Sb4TeS2 (#166), (10-11) facet by r2SCAN+D4 => γ_surf 0.40 J/m^2
eta-Ti4Zn2N by hybrid DFT (HSE06) => theoretical energy gap 0.00 eV
CaCd3O4 (#65) by HISS => HISS-predicted energy gap 2.46 eV, theoretical excess of the smallest direct bandgap over the fundamental bandgap at the HISS level 0.00 eV
AgGaTeSe (I212121) by hybrid DFT (HSE06) => theoretical energy gap 1.32 eV
Cu6SnWS8 (#115) by hybrid DFT (HSE06) => theoretical energy gap 0.73 eV
ZrMoMn (Cmcm), (110) surface by DFT (r2SCAN) => γ_surf 2.01 J/m^2
LaPO4 (#14) by DFT (r2SCAN) => magnetic moment 0.00 μB/atom
scheelite-type BaMoO4 (I41/a) by DFT (r2SCAN) => r2SCAN-calculated ε_inf 3.38
HfRe2 (#194), (10-10) facet by DFT (r2SCAN) => vacuum work function 4.07 eV
FeNi7 (Fm-3m), (111) surface by DFT (r2SCAN) => r2SCAN-calculated hydrogen adsorption energy ΔE_H -0.61 eV, r2SCAN-calculated sulfur adsorption energy ΔE_S -2.17 eV, difference in adsorption energies (H minus S) at the r²SCAN level 1.56 eV
Ti2MoB6 (#191) by DFT (r2SCAN) => shear modulus 241 GPa, modulus of elasticity in tension 562 GPa
AgCd2InS4 (#31) by r2SCAN+rVV10 => bulk modulus 62 GPa